CH$_{4}$N$_{5}$Cl (Cc) | r²SCAN+rVV10 | mean Bader basin volume (C): 4.6 Å³ | mean Bader basin volume (H): 2.8 Å³ | mean Bader basin volume (N): 14.8 Å³ | mean Bader basin volume (Cl): 34.5 Å³